## HZO (HfZrO₄) (Pc, monoclinic), Ga_{Hf} center, polar orthorhombic phase, Hf and Zr in alternate (001) planes, charge +1, spin 1, about C1 symmetry, nucleus: Ga with 5 O at 1.90 to 2.04 Å, part of the defect, 2.01 Å from the atom with the most spin
HSE results
remark: a lower, rearranged state exists
⁶⁹Ga nuclear quadrupole coupling eQV_zz/h: -16.4 MHz
asymmetry parameter of the electric-field-gradient (EFG) tensor: 0.84
∫(ρ↑ − ρ↓) dV over the atom's Voronoi cell: -0.010 electrons
spin-up minus spin-down s occupation in the atom's PAW sphere: -0.006 electrons
p-projected spin magnetization within the atom's PAW sphere: -0.010 electrons
d-projected spin magnetization within the atom's PAW sphere: 0.001 electrons

## SiC (P63mc), basal 30° Shockley partial, 4H polytype, Burgers vector 1/3⟨1-100⟩, line along ⟨11-20⟩, glide plane (0001), core structure: shuffle set, without the glide set's core column, dipole array with cores 17 Å apart
r²SCAN results
remark: not checked against measurements
lowest Voronoi volume change per atom with respect to the bulk, Si core: -3.3 %
maximum change in atomic Voronoi volume relative to bulk at the Si core: 30.8 %

## process RuI(g) + e⁻ → Ru⁺(g) + I(g) + 2e⁻
r²SCAN-D4//ωB97X-D3(BJ) results
remark: not checked against measurements; includes a large, rough spin-orbit shift; an atom's spin-orbit lowering may be too small
thermochemical onset at 0 K: 10.17 eV

## one Ni atom on free-standing monolayer 1H-TaS2 with O in place of one S of the upper face, where it lands from below
rev-vdW-DF2 results
Bader charge of Ni: 0.16 e
Hirshfeld magnetic moment of Ni: 0.00 Bohr magnetons
total magnetic moment: 0 Bohr magnetons
minimum Ni–S distance: 2.10 angstrom
minimum Ni–Ta distance: 2.65 angstrom